The reaction C7H5O2* + H* → C6H6 + CO2* at a full inhibitor layer of benzoic acid (bound by PhCOOH + OH* → C7H5O2* + H2O; 0.7 per nm²) on methylated amorphous SiO2 (a model of SiOCH), with 2.8 Si-CH3 and 1.4 OH per nm² (1.45 nm² cell) was studied in ωB97M-V//r2SCAN+rVV10 (remark: r2SCAN+rVV10 missed its lab check on layers' densities and losses; one patch of a glass that a learned potential made; the slab may have a lower form), where its reaction energy (to the separated products) equals 2.46 eV.
Bis(cyclopentadienyl)dimethylhafnium adsorbed on a full inhibitor layer of (dimethylamino)trimethylsilane (bound by SiMe3(NMe2) → SiC5H14N* + ½ H2; 1.9 per nm²), less one molecule per cell, on bare (0001) face of ruthenium (A = 1.57 nm² per cell) was studied in transition-state theory on rev-vdW-DF2//r2SCAN+rVV10 (remark: not checked against measurements; the inhibitors move aside, over an unknown barrier; with estimated vibrations), where its Arrhenius activation energy of molecular desorption (250 °C) equals 1.38 eV, its log10 of the rate constant of molecular desorption in s⁻¹ (150 °C) equals 3.8, its log10 of the rate constant of molecular desorption in s⁻¹ (250 °C) equals 7.0 and its log10 of the rate constant of molecular desorption in s⁻¹ (350 °C) equals 9.1.
Within transition-state theory on rev-vdW-DF2//r2SCAN+rVV10, H2O adsorbed on a full inhibitor layer of butylphosphonic acid (bound by BuPO3H2 → PC4H10O3* + ½ H2; 5.6 per nm²) on bare TiN(100) (1.78 nm² cell, gas at 10 Pa) (remark: r2SCAN+rVV10 missed its lab check on layers' densities and losses; its electronic state is in doubt) is found to have a log10 of the equilibrium fractional coverage by the intact molecule, ignoring reactions (250 °C) of -8.4.
Within transition-state theory on r2SCAN+rVV10, the reaction [C4H10O3Si]H* + Hf(NMe2)4 → [C4H10O3Si]Hf(NMe2)3* + HNMe2 (Hf(NMe2)4 = tetrakis(dimethylamido)hafnium) at a full inhibitor layer of butyltrihydroxysilane (bound by Si(nBu)(OH)3 + OH* → SiC4H11O3* + H2O; 4.2 per nm²) on amorphous HfO2 with 6.7 OH per nm² (1.19 nm² cell, gas at 10 Pa) (remark: not checked against measurements; one patch of a glass that a learned potential made; the reference layer relaxed to a lower form; with estimated vibrations) is found to have a log10 of the net rate per site in s⁻¹, ignoring competing reactions (150 °C) of -1.5, a log10 of the net rate per site in s⁻¹, ignoring competing reactions (250 °C) of -2.3 and a log10 of the net rate per site in s⁻¹, ignoring competing reactions (350 °C) of -2.9.
Within transition-state theory on r2SCAN+rVV10, ZrCl4 adsorbed on a full inhibitor layer of aniline (bound by aniline → C6H6N* + ½ H2; 2.7 per nm²) on bare (110) face of tungsten (surface cell area 1.48 nm², p = 10 Pa) (remark: not checked against measurements; with estimated vibrations) is found to have a log10 of the equilibrium fractional coverage by the intact molecule, ignoring reactions (250 °C) of -6.8.
Within transition-state theory on optB88-vdW//r2SCAN+rVV10, the reaction Ru(EtCp)(dmpd) → Ru(dmpd)* + EtCp* (Ru(EtCp)(dmpd) = (2,4-dimethylpentadienyl)(ethylcyclopentadienyl)ruthenium) at a full inhibitor layer of butanethiol (bound by BuSH → C4H9S* + ½ H2; 6.1 per nm²) on bare Cu(111) (1.48 nm² cell, gas at 10 Pa) (remark: not checked against measurements; a surface atom is drawn up, over an unknown barrier; from a constrained structure, not a true saddle; its electronic state is in doubt; with estimated vibrations) is found to have a log10 of the rate constant of the reaction from the adsorbed state in s⁻¹ (250 °C) of -23.1.